GaP (F-43m) with C on 6.25% of the P sites (1.5×10²¹ cm⁻³), periodic array of neutral dopants, at the undoped r2SCAN lattice by r2SCAN (remark: not checked against measurements) → change from spin-orbit coupling in the Fermi level's depth in the band (undoped host with as many holes in rigid bands) 0.027 eV